## clean Mo(110) surface, MoO2Cl2 adsorbed on a full inhibitor layer of methanethiol (bound by MeSH → CH3S* + ½ H2; 7.8 per nm²), less one molecule per cell,, supercell area 1.54 nm², p_gas = 10 Pa
transition-state theory on r2SCAN+rVV10 results
remark: not checked against measurements; the inhibitors move aside, over an unknown barrier; with estimated vibrations
base-10 logarithm of the equilibrium fractional coverage of the intact adsorbate at 400 °C, without reactions: 0.0

## gas-phase reaction GeMe3(OtBu) → GeMe2(OtBu) + Me
a collision-limit estimate on PBE0-D3(BJ) results
remark: not checked against measurements
common logarithm of an upper bound on the high-pressure-limit rate constant in s⁻¹ at 200 °C: -16.7
common logarithm of an upper bound on the high-pressure-limit rate constant in s⁻¹ at 300 °C: -10.6
common logarithm of an upper bound on the high-pressure-limit rate constant in s⁻¹ at 400 °C: -6.3

## α-quartz silicon(IV) oxide [P3221], substitutional carbon impurity at the oxygen site paired with hydrogen at an interstitial site, charge 0, spin 1/2, about C1 symmetry, nucleus: H with 1 C at 1.08 Å, part of the defect, 1.08 Å from the atom with the most spin
DD-PBE0 on HSE06 geometries results
isotropic ¹H HFCC a_iso: -59.3 MHz
T(¹H) (A∥ = A_iso + 2T): -18.2 MHz
net spin within the atom's Voronoi cell: 0.068 electrons

## SiH3 on a (2×2)-O overlayer at hcp hollows on Ru(0001), θ_O = 1/4 ML, adsorbed without dissociation, 0.99/nm²
vdW-DF2 results
remark: not checked against measurements; at best metastable, as a reacted form is lower in r2SCAN+rVV10
adsorption energy, negative when adsorption is favourable: -2.22 eV